First-principles data

Task: estimate the r²SCAN+rVV10 result for a-In0.49Sn0.37Si0.14O1.755 (remark: a learned potential made the glass).
Answer: harmonic c_V at 500 K 0.460 J g⁻¹ K⁻¹ and harmonic c_V at 600 K 0.476 J g⁻¹ K⁻¹